At the r2SCAN+rVV10 level, RbSmSe2 (space group R-3m, rhombohedral) (remark: 4f levels left out) shows an E above hull of 0.0 meV per atom and a crystal density of 5.22 g/cc.
At the r2SCAN+rVV10 level, RbSn2Cl5 (space group I4/mcm, tetragonal) shows a V/N of 28 Å³ per atom.
At the r2SCAN level, EuSbO4 (space group P21/c, monoclinic) shows a heat capacity per unit mass at constant volume and 298 K of 0.339 J/(g K).
According to r2SCAN, ordered Sn0.25Ge0.25Si0.5 (space group I-42d, tetragonal) (remark: without LO-TO splitting) has a top zone-centre optical mode of 394 1/cm.